First-principles data

1. KAuCdS₂ (P2/c, no. 13), fixed KAuCdSe₂ cell: PBEsol elastic Debye temperature 125.6 K
2. Ti₂BiAs (R3̄m, no. 166), fixed Zr₂BiAs cell: r2SCAN elastic Debye temperature 232.9 K